Computed values

Crystal; Symmetry; System; Functional; Remark; Result
AlAg6Mg5; C2/m; Sn dopant on a Mg site (Sn_Mg) (site 3 of 3), 1 out of 10; r²SCAN; -; electronic DOS in a window of about ±0.4 eV centered on the Fermi energy 0.243 states/eV per atom
In3Te4; R-3m; Cl dopant on a Te site (Cl_Te) (3-fold site), 1 out of 16; rVV10; doubtful; electronic DOS in a window of about ±0.4 eV centered on the Fermi energy 0.326 states/eV per atom
AuTi3N; Pm-3m; -; PBEsol; -; "electronic DOS in a window of about ±0.4 eV centered on the Fermi energy 0.858 states/eV per atom; spin polarization ratio near the Fermi energy 2.13 %; largest local spin magnetic moment μ_spin 0.035 μB"
Ta3NbCo8; P-4m2; Mo substituting for Ta (next to 12 Co and 4 Ta), 1 in 6; r2SCAN+rVV10; -; "electronic DOS in a window of about ±0.4 eV centered on the Fermi energy 0.991 states/eV per atom; spin polarization ratio near the Fermi energy -5.09 %; net spin magnetic moment per cell 26.16 μB; largest local spin magnetic moment μ_spin 1.575 μB"
NiAs-type TiS; -; Sn dopant on a Ti site (Sn_Ti), 1 out of 18; PBEsol; -; electronic DOS in a window of about ±0.4 eV centered on the Fermi energy 0.620 states/eV per atom
K2Sc2Bi2Se; I4/mmm; -; r2SCAN+D3(BJ); -; electronic DOS in a window of about ±0.4 eV centered on the Fermi energy 0.242 states/eV per atom
GaIr7; Fm-3m; Ni dopant on an Ir site (Ni_Ir) (next to 12 Ir), 3.57% Ni substitution; mBEEF; -; electronic DOS in a window of about ±0.4 eV centered on the Fermi energy 0.782 states/eV per atom
FeMn7; Fm-3m; -; PBEsol; -; "electronic DOS in a window of about ±0.4 eV centered on the Fermi energy 1.404 states/eV per atom; spin polarization ratio near the Fermi energy -4.96 %; largest local spin magnetic moment μ_spin 1.142 μB"